LAK on r2SCAN geometries run on non-crystalline InGaZnO4, H atom (neighbours Ga at 1.73 Å (which has 4 O), In at 2.05 Å (4 O); nearest O at 2.45 and 2.50 Å) at an O vacancy holding one H (charge 0; as H on metal; the missing O was bonded to 1 In, 1 Ga and 1 Zn; nearest metals Ga at 1.9 Å, Zn at 1.9 Å, In at 2.5 Å, Ga at 2.6 Å and In at 2.9 Å) (remark: not checked against measurements; a learned potential made the glass; it may ionize in a larger cell; this form is never the stable one in HSE06) finished: isotropic ¹H HFCC = 42.7 MHz, principal value of A(¹H) with the smallest magnitude = 38.7 MHz, ¹H hyperfine coupling tensor principal component (intermediate in magnitude) = 40.6 MHz, largest-magnitude principal value of the ¹H hyperfine tensor = 48.8 MHz
HSE06 on r2SCAN geometries run on indium gallium oxide (amorphous, 1 In per 1 Ga), H that isn't a hydroxyl's at an O vacancy holding one H (charge 0; with one electron trapped on metals) (remark: not checked against measurements; a learned potential made the glass; such forms are almost never the stable ones; some sites may ionize in a larger cell; some sites have a separate and much higher structure than the next lower charge's) finished: site-averaged isotropic hyperfine constant of ¹H (12 sites) = 35 MHz, lowest of 12 site values of the isotropic ¹H hyperfine parameter = 5.0 MHz, ¹H Fermi contact hyperfine coupling (highest of 12 sites) = 125 MHz, ¹H isotropic HFCC std. dev. (1σ, 12 sites) = 41 MHz, mean isotropic hyperfine coupling constant of ¹H over the 3 sites bonded to 2 In = 44 MHz, isotropic ¹H hyperfine constant averaged over the 5 sites coordinated by 1 In and 1 Ga = 14 MHz
LAK on r2SCAN geometries run on amorphous Ga-Zn oxide (Ga:Zn = 5:1), H atom (neighbours Ga at 1.61 Å (which has 3 O), Ga at 2.03 Å (4 O); nearest O at 2.61 and 2.63 Å) at an O vacancy holding one H (charge 0; as H on metal; the missing O was bonded to 3 Ga; nearest metals Ga at 2.0 Å, Ga at 2.0 Å, Ga at 2.1 Å, Ga at 3.2 Å and Ga at 3.4 Å) (remark: not checked against measurements; a learned potential made the glass; it may ionize in a larger cell; this form is never the stable one in HSE06) finished: isotropic ¹H HFCC = 25.1 MHz, principal value of A(¹H) with the smallest magnitude = 17.2 MHz, ¹H hyperfine coupling tensor principal component (intermediate in magnitude) = 17.9 MHz, largest-magnitude principal value of the ¹H hyperfine tensor = 40.2 MHz
HSE06 on r2SCAN geometries run on gallium zinc oxide (amorphous, 2 Ga per 1 Zn), H atom (neighbours Zn at 1.71 Å (which has 3 O), Ga at 1.84 Å (3 O); nearest O at 2.47 and 2.51 Å) at an O vacancy with one H 3.0 Å away (charge 0; as H on metal; the missing O was bonded to 2 Ga and 2 Zn; the metals nearest to the vacant site are Ga at 1.9 Å, Zn at 2.1 Å, Ga at 2.1 Å, Zn at 3.2 Å and Ga at 3.2 Å) (remark: not checked against measurements; a learned potential made the glass; this form is never the stable one in HSE06) finished: isotropic ¹H HFCC = 82 MHz, principal value of A(¹H) with the smallest magnitude = 78.0 MHz, ¹H hyperfine coupling tensor principal component (intermediate in magnitude) = 79.0 MHz, largest-magnitude principal value of the ¹H hyperfine tensor = 91.0 MHz